First-principles data

With binary-encounter-Bethe (BEB) theory on G0W0 levels//ωB97X-D3(BJ), we obtain for gaseous Ga(OH)(Me-amd)2 (name: bis(N,N'-dimethylacetamidinato)(hydroxo)gallium) (remark: not checked against measurements) a total electron impact ionisation cross-section at 50 eV of 34.6 Å², a total electron impact ionisation cross-section at 70 eV of 36.9 Å², a total electron impact ionisation cross-section at 100 eV of 36.2 Å², a total electron impact ionisation cross-section at 200 eV of 29.3 Å², a total electron impact ionisation cross-section at 500 eV of 17.7 Å² and a total electron impact ionisation cross-section at 1000 eV of 10.9 Å².

With HSE06 on r²SCAN geometries, we obtain for an O atom (bonded to 3 In; 3.03 Å from the defect) at an O vacancy (charge 0; the missing O was bonded to 3 In; nearest metals In at 1.9 Å, In at 2.0 Å, In at 2.3 Å, In at 2.5 Å and In at 3.4 Å) in non-crystalline In2O3 (remark: such values missed their lab check; a learned potential made the glass; it may ionize in a larger cell; includes a lasting rearrangement of the glass) a ¹⁷O quadrupole coupling constant (C_Q) of 4.29 MHz.

Calculations on S_O in beta-gallium oxide (charge +3, spin 1/2, on the O site with 3 Ga at a mean 1.91 Å, about C1 symmetry, nucleus: Ga with 3 O at 1.78 to 1.81 Å and 1 S at 2.36 Å, 2.36 Å from the atom with the most spin) with PBEsol on HSE06 geometries (remark: this charge is never the stable one; the isotropic part lacks core polarization) yield a ⁶⁹Ga isotropic hyperfine coupling of -22.1 MHz and an axial hyperfine coupling constant b of ⁶⁹Ga (with A∥ = a + 2b) of -0.70 MHz.

With DFT-HSE06, we obtain for Mo_Zr in baddeleyite (zirconia) (in its lowest form at each charge) (remark: the supercell may bias an open shell's anisotropy; not checked against measurements) an ε(+1/0) − E_VBM at ΔV/V = -1.5% (hydrostatic) of 2.718 eV, an ε(+1/0) − E_VBM at ΔV/V = +1.5% (hydrostatic) of 2.675 eV, a thermodynamic transition level ε(+1/0) relative to the valence band maximum under -2% biaxial strain in the (001) plane of 2.901 eV, a thermodynamic transition level ε(+1/0) relative to the valence band maximum under +2% biaxial strain in the (001) plane of 2.556 eV, a (+1/0) charge transition level above the VBM at -1% strain under uniaxial stress along [100] of 2.740 eV and a (+1/0) charge transition level above the VBM at +1% strain under uniaxial stress along [100] of 2.636 eV.